| crystal | symmetry | case | functional | remark | formation energy E_f [eV] |
|---|---|---|---|---|---|
| La2Nb2O5S2 | I4/mmm | neutral B interstitial, 33-atom cell, from the pure elements | r2SCAN | - | 1.14 |
| NiSn2 | Fm-3m | neutral Ni_i, Ni-rich environment, 24 atoms per supercell | r2SCAN | - | 1.37 |
| HfRhSn | P-62c | neutral V_Sn, 36-atom supercell, referenced to the pure elements | PBEsol | - | 2.99 |
| Ba2PdCuP2 | P-6m2 | neutral V_Ba, 24-atom supercell, referenced to the pure elements | MACE-MPA-0 (machine-learned potential) | - | 3.27 |
| Zr3Ta5C8 | Cm | neutral V_Ta (site 4 of 5), 48-atom supercell, referenced to the pure elements | HSE06 | doubtful: it includes the strain energy of another functional's geometry | 6.43 |
| Cu2ZnI4 | I-42m | neutral V_I, 35-atom supercell, referenced to the pure elements | HSE06 | doubtful: it includes the strain energy of another functional's geometry | 3.04 |
| Cs2U2O7 | C2/m | neutral U vacancy, 33-atom cell, from the pure elements | r2SCAN | doubtful: it includes the strain energy of another functional's geometry | 15.89 |
| InGa5Al2Sb8 | P1 | neutral In-on-Al antisite (site 1 of 2), 32-atom cell, from the pure elements | PET-OMat-S (machine-learned potential) | - | 0.20 |
| Zr5AlSn2 | C2/c | neutral V_Al, 32-atom supercell, referenced to the pure elements | PET-OMAD-S (machine-learned potential) | - | 2.97 |
| Ag2GaSnSe4 | I-4 | neutral Ag vacancy (site 2 of 2), 40-atom cell, from the pure elements | r2SCAN+D3(BJ) | - | -0.53 |
| BaLaTi2O5 | P4/mmm | neutral Ti_La, 36-atom supercell, referenced to the pure elements | HSE06 | doubtful: it includes the strain energy of another functional's geometry | 3.05 |
| Zr6GaBi2 | P-62m | neutral Bi vacancy, 27-atom cell, from the pure elements | N12 | doubtful: it includes the strain energy of another functional's geometry | 3.98 |